DFT results

At the a fit to the RPA's screening (on r2SCAN's bands) level, orthorhombic CuBe2AlS4 (space group Pmn2_1) shows an inverse range of the screening of 1.31 Å⁻¹.
According to r2SCAN, Mg3Ni4ScTi8O24 (space group R-3) (remark: the magnetic order is undecided) has a net magnetic moment of 0.07 μB per atom.
According to r2SCAN+rVV10, the (010) surface plane of monoclinic Ba5Ru2O9(O2) (space group C2/c) has a surface energy of 0.98 J/m².
According to r2SCAN, a helium interstitial in tetragonal zircon BiVO4 (space group I4_1/amd) has a binding energy of one added He atom of -0.74 eV, a volume that one added He atom takes up of 3.6 Å³ and a change of the cell's net moment with one He atom added of 0.00 μB.
According to r2SCAN, cubic Sr4Sb6O19 (space group I23) has a volume of 14.2 Å³ per atom.
According to HSE06, hexagonal ScGaO3 (space group P6_3/mmc) has a calculated band gap of 4.70 eV.
At the r2SCAN level, the (110) surface of Sr2InSbO6 (space group P21/c) shows a surface energy of 1.32 J/m².
According to the RPA on parting layers (on PBEsol's orbitals, with r2SCAN+D4's spacing and relaxation), VO2F·H2O (space group Pc) has an exfoliation energy by the RPA of 33.3 meV/Å².
According to r2SCAN+U, a neutral vacancy on the oxygen sublattice in orthorhombic Li2MgMnSc2O6 (space group Fddd) has a change of the net moment by a vacancy of 0.00 μB.
At the HSE06 level, orthorhombic InGa3Sb3As (space group Pmn2_1) shows a net magnetic moment of 0.00 μB per atom.
At the r2SCAN+rVV10 level, monoclinic PdS2(100) surface (space group C2/c) shows an ionization potential of 5.46 eV.
At the HSE06 level, orthorhombic Al2O3 (space group Imma) shows a formation energy of -3.12 eV per atom. When Al2O3 (α, R-3c) is measured, the formation enthalpy is -1675.7 kJ/mol, or -3.4735 eV/atom.
According to r2SCAN, monoclinic SnB4O7 (space group P2/c) has a density of 3.50 g/cm³, an energy above competing phases of 46 meV/atom and a cohesive energy of 6.31 eV/atom. Experiment gives SnB4O7 (β, Pmn21) a density of 4.44 g/cm³ (calculated from X-ray cell).
At the r2SCAN+rVV10 level, rhombohedral KScTeSe (space group R3m) shows a net magnetic moment of 0.00 μB per atom.
According to r2SCAN, rhombohedral Sc3Mo8N16(10-17) surface (space group R-3m) has a surface energy of 2.20 J/m².
At the Slack's formula on r2SCAN's elastic constants level, triclinic Sr23CePoTe7O48 (space group P-1) shows a lattice thermal conductivity at 300 K by Slack's formula of 1.6 W/(m K).